Crystal, Space group, Method, Formation energy from the elements [eV/atom]
monoclinic Al₅N₂SbP₂, Cm, r²SCAN, -0.70